DFT results

According to r2SCAN, Sn2BiSbSe2S3 (Cm) has a density of 5.451 g/cm3, a ⟨dNN⟩ of 2.643 angstrom, a unit-cell parameter a of 13.11 angstrom, a unit-cell edge length b of 5.810 angstrom, a unit-cell edge length c of 9.244 angstrom and a β (conventional cell) of 134.6 deg.
According to r2SCAN, Hf3Ni2Si2Ge2 (#8) has a density of 10.22 g/cm3, a ⟨dNN⟩ of 2.407 angstrom, a unit-cell parameter a of 9.688 angstrom, a unit-cell edge length b of 3.972 angstrom, a unit-cell edge length c of 7.660 angstrom and a β (conventional cell) of 109.6 deg.
According to r2SCAN, Cu2Co8Ni (#12) has a density of 9.099 g/cm3, a ⟨dNN⟩ of 2.431 angstrom, a unit-cell parameter a of 12.70 angstrom, a unit-cell edge length b of 3.551 angstrom, a unit-cell edge length c of 5.486 angstrom and a β (conventional cell) of 104.2 deg.
According to PBEsol, Ti6Al2C (Fm-3m) has a density of 4.317 g/cm3, a ⟨dNN⟩ of 2.262 angstrom, a unit-cell parameter a of 8.161 angstrom and an avg. distance from Al to its 12 NNs of 2.886 angstrom.